Computed values

Calculations on the zirconium niobium carbide Zr3Nb2C5 in I4/mmm with r²SCAN yield a volume of 12 Å³ per atom.
Calculations on the gold chromium telluride AuCrTe2 in P-3m1 (+2% biaxial strain parallel to (11-20)) with PET-OMat-S (machine-learned potential) yield a volume of 24 Å³ per atom.
With GGA-PBEsol, we obtain for the cobalt nickel silicide CoNiSi4 in C2/m (-1.6% biaxial strain parallel to (001)) a volume of 12 Å³ per atom.
Calculations on Al3InN4 in C2/m with GGA-PBE yield a volume of 10 Å³ per atom.
Calculations on the Ce-In compound Ce3In in Pm-3m (+0.75% biaxial strain parallel to (110)) with GGA-PBEsol yield a volume of 26 Å³ per atom.
Calculations on LiAgGeO3 in Pmm2 with GGA-PBE yield a volume of 14 Å³ per atom.
With r2SCAN+rVV10, we obtain for Ge2Ga2Te5 in P-3m1 (+2.4% biaxial strain parallel to (0001)) a volume of 28 Å³ per atom.
Calculations on ordered Zr0.5Ti0.5S2 in P-4m2 (at 8 GPa) with RPBE yield a volume of 19 Å³ per atom.
Calculations on the sodium nickel sulfide NaNiS2 in C2/c with GGA-PBEsol yield a volume of 18 Å³ per atom.
With r²SCAN, we obtain for TaWMo2P4 in Amm2 (+1% biaxial strain in the (001) plane) a volume of 15 Å³ per atom.
With LDA, we obtain for ordered In0.75Ga0.25Te0.5Se0.5 in Cm a volume of 30 Å³ per atom.
Calculations on the Ti-Ni-Al compound TiNiAl2 in I4/mmm with MACE-MPA-0 (machine-learned potential) yield a volume of 14 Å³ per atom.